First-principles data

gaseous CoCp(SMe2)⁺, quartet, cation of: (cyclopentadienyl)(dimethyl sulfide)cobalt by PBE0-D3(BJ)//ωB97X-D3(BJ) (remark: the doublet is spin-contaminated, so the true gap may differ much) -> electronic energy of the doublet relative to the quartet 0.52 eV